DFT results

At the r2SCAN level, Ta5Ti (P-6m2) (remark: doubtful: the cell and its end members may not have kept one structure) shows an energy of mixing from Ti and Ta in the P6/mmm structure of 4.958 meV/atom.